DFT results

monoclinic HfO2, Si–Sn complex (Si(Hf)–Sn(Hf)), charge -1, spin 1/2, about C1 symmetry, nucleus: Sn with 6 O at 2.05 to 2.44 Å, part of the defect and with the most spin by HSE (remark: this charge is never the stable one) -> spin density integrated over the atom's Voronoi cell 0.416 electrons, atomic s spin population ρs (PAW sphere) 0.457 electrons, atomic p spin population ρp (PAW sphere) 0.063 electrons, Nf↑ − Nf↓ in the atom's PAW sphere 0.003 electrons
4H-SiC [P63mc], F on C's site next to Sc on Si's site, 4H polytype, charge -1, spin 1/2, on the hexagonal site of Si and the quasi-cubic site of C, about Cs symmetry, nucleus: Si with 3 C at 1.87 to 1.94 Å, 2.84 Å from the atom with the most spin, mean of 2 alike by r²SCAN on HSE06 geometries -> spin density integrated over the atom's Voronoi cell 0.196 electrons